{"formula": "TlCdI3", "sg": "Pnma, no. 62", "xc": "HSE06", "calculated band-gap energy [eV]": 2.82}
{"formula": "PbSe", "sg": "Cmcm, no. 63", "xc": "HSE06", "calculated band-gap energy [eV]": 1.33, "experiment": "PbSe (cubic, Fm-3m): band gap 0.28 eV"}